Computed values

| crystal | case | functional | remark | result |
|---|---|---|---|---|
| gaseous As(NH2)2 | name: diamidoarsenic | binary-encounter-Bethe (BEB) theory on Hartree-Fock orbitals with an ωB97M-V threshold | not checked against measurements | total electron ionization cross section at 50 eV 8.75 Å²; total electron ionization cross section at 70 eV 9.09 Å²; total electron ionization cross section at 100 eV 8.73 Å²; total electron ionization cross section at 200 eV 6.80 Å²; total electron ionization cross section at 500 eV 3.94 Å²; total electron ionization cross section at 1000 eV 2.37 Å² |
| Ti(OMe)4 adsorbed on α-cristobalite SiO2(101) with 2.4 OSiMe3 and 2.4 OH per nm² | coverage 0.61 per nm², intact | r2SCAN+rVV10 | one of several forms of this termination | closest H···O hydrogen-bonding contact, surface O-H as donor 1.75 Å; largest Ti-O bond length change, adsorbed minus free molecule 0.038 Å; largest C-O bond length change, adsorbed minus free molecule 0.015 Å |
| unsupported ultrathin film of alpha-phase Ga2O3 (corundum, R-3c) consisting of 8 cation layers parallel to (01-12) | indexed with a = 5.0 Å, b = 5.0 Å, c = 13.4 Å, no adsorbates | PBEsol on r2SCAN+rVV10 geometries | not checked against measurements | surface energy σ (mean of both faces) 1.39 J m-2; energy relative to the bulk β (C2/m) phase 313.5 meV per cation; energy of the crystal that it was cut from relative to the bulk β (C2/m) phase 24.7 meV per cation; magnitude of the vacuum-level step across the film 0.00 eV |
| amorphous InGaZnO4 | O atom (bonded to 2 In and 2 Zn; 3.08 Å from the defect) at interstitial H (charge -1; as a hydroxyl; nearest metals Ga at 2.2 Å, Zn at 2.3 Å, Ga at 2.7 Å, Ga at 2.7 Å and In at 3.0 Å) | LAK on r2SCAN geometries | such values missed their lab check; a learned potential made the glass; metals trap two of the electrons, and in HSE06 such forms are almost never as stable as charge +1 | nuclear quadrupole coupling constant C_Q of ¹⁷O 1.70 MHz |